[MACE-MPA-0 (machine-learned potential)] LaNi2BiC [Cmcm]: bulk modulus = 73 GPa
[r2SCAN+D3(BJ)-ATM] CuAg2Al3S6 [C2]: hole mass (harmonic mean over directions) = 0.767 m_e
[DFT-PBEsol] Ta2Si (ditantalum silicide) [P-3m1]: density of states within about 0.4 eV of the Fermi level = 0.452 states/eV per atom, highest zone-centre vibration of the computed cell = 425.0 cm⁻¹
[DSH] zinc blende beryllium sulfide, (110) plane strained biaxially by +1.5%, remaining dimensions unchanged: computed band gap = 4.6 eV [measured: unstrained BeS (F-43m): band gap 5.5 eV]